Formula; Space group; Case; Theory; Mean outward displacement of first-shell atoms from the defect site [angstrom]; Largest host-atom relaxation distance [angstrom]
Zn6S2Se3Te; P3m1; neutral S_{Se} defect (site 1 of 3), 36-atom host supercell; r2SCAN; -0.087; 0.104
In2GaAlO6; P-6m2; neutral O vacancy (next to 3 Al), 30-atom cell; LDA; 0.026; 0.037